Computed values

formula; symmetry; case; functional; result
LaPd₄Al; Cmmm, orthorhombic; -; TM; D(E) averaged from about 0.4 eV below to about 0.4 eV above E_F 0.370 states/eV per atom
ScNbPd6; P4/mmm; -; DFT (PBEsol); D(E) averaged from about 0.4 eV below to about 0.4 eV above E_F 0.455 states/eV per atom
Al₃BN₂P₂; P3m1, trigonal; neutral interstitial O atom, 32-atom cell; r2SCAN+rVV10; D(E) averaged from about 0.4 eV below to about 0.4 eV above E_F 0.072 states/eV per atom
Zr₄VCN₄; Cm, monoclinic; Zr-site Sn (site 4 of 4), 1 in 12; r2SCAN meta-GGA; D(E) averaged from about 0.4 eV below to about 0.4 eV above E_F 0.378 states/eV per atom
Ta₆AuSb; P4̄m2, tetragonal; -; HSE06 hybrid DFT; D(E) averaged from about 0.4 eV below to about 0.4 eV above E_F 0.707 states/eV per atom
Y₃Au₃Ag₃In₂Ga; Imm2, orthorhombic; -; HSE06 hybrid DFT; "D(E) averaged from about 0.4 eV below to about 0.4 eV above E_F 0.298 states/eV per atom; E_mix (ref. YAuAgIn and YAuAgGa, both F4̄3m) 1.353 meV/atom"
NbW₃Se₄Te₄; P3m1, trigonal; W-site Bi (site 2 of 3), 1 in 9; OFR2; D(E) averaged from about 0.4 eV below to about 0.4 eV above E_F 0.382 states/eV per atom
TiMoSiGe; Pmm2, orthorhombic; -; HSE06 hybrid DFT; D(E) averaged from about 0.4 eV below to about 0.4 eV above E_F 0.438 states/eV per atom